DFT (r2SCAN) run on BeAlB (space group F-43m) finished: ΔHf = -0.09 eV per atom
r²SCAN+rVV10 run on TlLaS2 (space group R-3m) finished: ΔHf = -1.74 eV per atom
r²SCAN+rVV10 run on Sc2Cr4InGa (space group R-3m) finished: ΔHf = -0.25 eV per atom
DFT (r2SCAN) run on LaNi4Zn (space group P-6m2) finished: ΔHf = -0.29 eV per atom
hybrid DFT (HSE06) run on CaGa2N2 (space group R-3m) finished: ΔHf = -0.63 eV per atom
rev-vdW-DF2 run on NbS2ICl (space group P-1) finished: ΔHf = -0.93 eV per atom
DFT (r2SCAN) run on Na2O (space group P63mc) finished: ΔHf = -1.30 eV per atom; vs experiment: Na2O (Fm-3m): formation enthalpy -414.22 kJ/mol (298.15 K)
r²SCAN+D4 run on LiCuMoO4 (space group I-4) finished: ΔHf = -1.82 eV per atom
r²SCAN+D4 run on TiGe2TeF6 (space group Amm2), no spin finished: ΔHf = -2.40 eV per atom
DFT (r2SCAN) run on SrCa2PN (space group Cc) finished: ΔHf = -1.16 eV per atom
DFT (r2SCAN) run on SrPt2Cd2 (space group I4/mmm) finished: ΔHf = -0.65 eV per atom
r²SCAN+rVV10 run on Ca5MgP4 (space group Pnma) finished: ΔHf = -1.29 eV per atom